Measurements on In2O3 (Ia-3) find a band gap of 2.6 eV. TASK gives indium sesquioxide (Pbcn) a calculated band gap of 2.53 eV.
HSE06 hybrid DFT predicts that zinc-blende beryllium selenide (F4̄3m) has a formation energy of -0.94 eV/atom.
HSE06 hybrid DFT gives cubic gadolinium digermanate a calculated least direct gap of 5.01 eV and a calculated band gap with spin-orbit coupling of 4.69 eV.
HSE06 with spin-orbit coupling where it matters, at 300 K gives Ga1 Li1 N1 (P3̄m1) a density-of-states mass of the holes in HSE06 of 2.45 mₑ.
r²SCAN+rVV10 gives Ba9 Cd4 Sb8 Te1 (Pbam) a shear modulus of 19 GPa and a Young's modulus of 48 GPa.
r²SCAN+rVV10 predicts that Si2 Ta3 (P4/mbm) has a formation energy of -0.62 eV/atom.
r2SCAN meta-GGA gives CaSi2B2O8 (P-1) a lattice thermal conductivity in its best direction at 300 K by the Boltzmann equation in r2SCAN of 4.55 W/(m K).
r2SCAN meta-GGA predicts that CaHgSe2 (R-3m) has a volume of 25.1 Å³/atom.
DD-RSH-CAM predicts that Ca1 Mg2 P2 (P6₃/mmc) has a calculated band gap of 1.89 eV.
HSE06 hybrid DFT predicts that half-Heusler ZrPtPb has a calculated least direct gap of 2.04 eV.
Boltzmann equation in r²SCAN predicts that Pd1 Se2 Tl2 (Pbam) (temperature: 300) (remark: without scattering by electrons) has a mean lattice thermal conductivity at 300 K by the Boltzmann equation in r2SCAN of 0.55 W/(m K), a lattice thermal conductivity in its worst direction at 300 K by the Boltzmann equation in r2SCAN of 0.31 W/(m K) and a ratio of the best direction's lattice thermal conductivity to the worst's at 300 K by the Boltzmann equation in r2SCAN of 3.21.
r2SCAN meta-GGA gives Na3BiSe3 (P213) an electronic permittivity by r2SCAN of 6.76.